Computed values

| compound | case | functional | remark | log10 of the uptake rate on TiN(100) over that on Si₃N₄ at 150 °C | log10 of the uptake rate on TiN(100) over that on Si₃N₄ at 250 °C | log10 of the uptake rate on TiN(100) over that on Si₃N₄ at 350 °C |
|---|---|---|---|---|---|---|
| bare TiN(100) versus amorphous Si3N4 with 4.3 NH2 and 4.3 NH per nm² | initial uptake of (1-ethyl-1,4-cyclohexadiene)(ethylbenzene)ruthenium after the inhibitor acetic acid (100 Pa; a full layer wherever it stays), precursor at 10 Pa | transition-state theory on rev-vdW-DF2//r2SCAN+rVV10 (no better than guessing on published processes) | this method missed its lab check on sticking probabilities; first steps on ideal surfaces, not a film's selectivity; one patch of a glass that a learned potential made; the slab has a lower form; this approach missed its lab check on selectivity; uptake on Si3N4 is rough; uptake on TiN(100) may be too low | -38.2 | -31.2 | -26.5 |